DFT results

Calculations on LaPt2GeSb (P4/nmm) with PBEsol yield a density of states within about 0.2 eV of the Fermi energy of 0.364 states/eV per atom. Calculations on cubic Li$_9$NO$_3$ (Pm$\bar{3}$m) with PBEsol yield a lowest Γ-point phonon frequency excluding acoustic modes (imaginary reported as negative) of -161.7 cm^-1, a relative permittivity ε$_r$ (electronic contribution, averaged over directions) of 3.527, an energy at which optical absorption first reaches 10 per micrometre of 3.909 eV, a reflectance at 589 nm of 10.76 %, a refractive index at 589 nm of 1.976 and an imaginary part of the refractive index at 589 nm of 0.000. Calculations on orthorhombic iron distannide (FeSn$_2$) (Fddd) with HSE06 yield a theoretical bandgap energy of 0.0 eV. Calculations on hexagonal Zr$_5$BSn$_3$ (P6$_3$/mcm) with r²SCAN yield an a-axis lattice constant of 8.552 angstrom, a unit-cell parameter c of 5.831 angstrom, a volumetric mass density of 7.401 g/cm^3 and a mean nearest-neighbour (NN) spacing of 2.722 angstrom. Calculations on vanadium aluminum carbide MAX phase (under biaxial strain of -0.8% in the (11$\bar{2}$0) plane) with PBEsol+DMFT yield a largest persistent d-electron local moment in the paramagnet of 0.142 μB, a largest instantaneous d-shell magnetic moment of 1.788 μB and a quasiparticle mass enhancement of 1.215. With rMS-RPBEl, we obtain for Au2AgSn4 (R-3m) (at 6 GPa) a theoretical bandgap energy of 0.0 eV. Calculations on tetragonal ruthenium cobalt silicide (RuCoSi) (P4/nmm) (under biaxial strain of -3% in the (001) plane) with PBEsol yield a net spin moment of 0.2 μB/atom. With PBEsol, we obtain for orthorhombic Ga$_2$Al$_4$AsSb$_5$ (Pmm2) an average volume per atom of 28 Å³ per atom. Calculations on tetragonal Li$_5$HCl$_4$ (I4/mmm) (uniaxial [110] strain of +1%) with HSE06 yield an average volume per atom of 16 Å³ per atom. With MGGAC, we obtain for tetragonal potassium lithium chromium oxide (KLiCrO$_4$) (I$\bar{4}$) (under biaxial strain of -1% in the (001) plane) a theoretical bandgap energy of 3.5 eV. With vdW-DF-cx, we obtain for trigonal lead cadmium zinc selenide (PbCdZn$_2$Se$_4$) (P3m1) a hole eff. mass (directional harmonic avg.) of 0.690 m0. With r2SCAN+rVV10, we obtain for cubic nickel dioxide (NiO$_2$) (Fm$\bar{3}$m) (remark: doubtful) an E$_{form}$ of -0.3 eV per atom. With PET-OMat-S (machine-learned potential), we obtain for rhombohedral thallium manganese lead fluoride (Tl$_4$MnPbF$_{12}$) (R$\bar{3}$m) (at 6 GPa) an average volume per atom of 16 Å³ per atom. Calculations on tetragonal Zn$_3$Se$_2$Te (I$\bar{4}$m2) (+3% [100] uniaxial strain, lateral dimensions fixed) with PBEsol yield a theoretical E$_g$ (direct) of 0.804 eV. With PBEsol, we obtain for CTe2 (Pnma) (remark: doubtful: it includes the strain energy of another functional's geometry) an E$_{form}$ of 1.3 eV per atom. When ZnO (wurtzite, P63mc) is measured, the hole mass is 0.59 m_e (single value). With r²SCAN, we obtain for rhombohedral zinc oxide (ZnO) (R3m) a hole eff. mass (directional harmonic avg.) of 0.567 m0. Calculations on an ultrathin sheet of zinc chloride (ZnCl$_2$) (+1.5% in-plane biaxial strain) with HSEsol yield a CBM depth below vacuum of 2.8 eV. Calculations on tetragonal CdSnSTe (I$\bar{4}$m2) with PET-OMat-S (machine-learned potential) (remark: without LO-TO splitting) yield a highest Γ-point phonon frequency of 178 cm^-1. With r²SCAN, we obtain for hexagonal intermetallic Sc$_3$RuIr$_2$Al$_3$ (P$\bar{6}$2m) an a-axis lattice constant of 7.330 angstrom, a unit-cell parameter c of 3.233 angstrom, a volumetric mass density of 7.743 g/cm^3, a mean nearest-neighbour (NN) spacing of 2.664 angstrom, a shortest Sc–neighbor distance in the first coordination shell of 2.777 angstrom and a longest Sc bond length in the first coordination shell of 3.233 angstrom. With r²SCAN, we obtain for InPbGaF6 (P312) a hole eff. mass (directional harmonic avg.) of 1.565 m0 and a median photon energy hν for optical transitions of 7.413 eV. Calculations on Hf4BC3 (Pm-3m) with PBEsol yield an E$_{form}$ of -0.9 eV per atom. Calculations on RhSn (Pnma) with TM yield a density of states within about 0.2 eV of the Fermi energy of 0.426 states/eV per atom. With HSE06+D3(BJ), we obtain for orthorhombic IrSeBr (Pmmn) (at 1 GPa) an average volume per atom of 22 Å³ per atom. Calculations on monoclinic Ti$_2$V$_4$MoWC$_4$ (Cm) with r²SCAN yield a volumetric mass density of 7.421 g/cm^3, a mean nearest-neighbour (NN) spacing of 2.044 angstrom, an a-axis lattice constant of 9.319 angstrom, a lattice constant b of 5.922 angstrom, a unit-cell parameter c of 6.891 angstrom and a β angle of the conventional unit cell of 132.4 degrees.